- CH$_3$OH* → CH$_2$OH* + H* on Ru(0001) with 3.1 Me-amd per nm², 1.59 nm² cell, Me-amd: N,N'-dimethylacetamidinate: rev-vdW-DF2 breaking C-H bond distance at the TS 1.44 Å, imaginary frequency of the transition state (magnitude, rigid slab) 803 cm⁻¹, net atomic Bader charges summed over the adsorbate in the transition state -0.14 e, ZPE(TS) − ZPE(reactant state) -0.12 eV
- reaction MoH2Cp2* → MoH2(cyclo[CCHCHCHCH])(Cp)* + H* on Mo(321) precovered with 6.6 CO per nm², 1.67 nm² cell: rev-vdW-DF2 (remark: the barrier may be too low, as DFT didn't follow the whole path; DFT didn't follow the whole path) breaking C-H bond distance at the TS 1.57 Å, imaginary frequency of the transition state (magnitude, rigid slab) 747 cm⁻¹, net atomic Bader charges summed over the adsorbate in the transition state -0.95 e, ZPE(TS) − ZPE(reactant state) -0.07 eV